First-principles data

transition-state theory on r2SCAN+rVV10 (no better than guessing on published processes) predicts that the initial uptake of tricarbonyl(trimethylenemethane)ruthenium after the inhibitor bis(dimethylamino)dimethylsilane (100 Pa; a full layer wherever it stays) on bare Ru(0001) surface relative to amorphous Al₂O₃ with 7.2 OH nm⁻² (10 Pa precursor partial pressure) (remark: this method missed its lab check on sticking probabilities; first steps on ideal surfaces, not a film's selectivity; one patch of a glass that a learned potential made; the limits are for a further step that takes 1 s or no time; the slab has a lower form; this approach missed its lab check on selectivity; uptake on Ru(0001) may be too high) has a lower estimate of log10 of the relative uptake rate, Ru(0001) vs. Al₂O₃, at T = 150 °C of 8.4 and an upper limit of log10(R_Ru(0001)/R_Al₂O₃) for uptake at 150 °C of 15.9. HSE06 (relaxed in HSE06) predicts that N on O's site in amorphous In-Ga-Zn oxide (In:Ga:Zn = 1:1:4) (Fermi level at the conduction band minimum, against ½N2 and ½O2) (remark: a learned potential made the glass; not checked against measurements, and a related check on crystals missed) has a standard deviation of the formation energy over sites, charge state +1 of 0.33 eV, a standard deviation of the formation energy over sites, charge state 0 of 0.17 eV and a standard deviation of the formation energy over sites, charge state -1 of 0.33 eV.